Simulation summary

clean Rh(111) surface, surface Rh atom (bonded to H and 9 Rh; level with the adsorbate-free surface's top heavy atom; one of 4 alike) beside reacted SiH2Cl2 (split into Cl2Si (on Rh) and 2 × H (on Rh)), coverage 1.01 per nm² by PBEsol ΔSCF on r²SCAN+rVV10 geometries (remark: its lab check passed, but had no case like this; other products may be lower) => Rh 3d5/2 binding energy (referenced to the Fermi level, calibrated to one measured line) 306.79 eV, rhodium 3d5/2 core-electron binding energy shift (ΔCEBE) from the same level in the substrate -0.43 eV